| compound | symmetry | method | calculated energy band gap [eV] |
|---|---|---|---|
| CsCuCl₂ | Cmcm, No. 63 | HSE06 | 3.5 |
| NaI3Br3 | P1 | DD-RSH-CAM with spin-orbit coupling | 2.6 |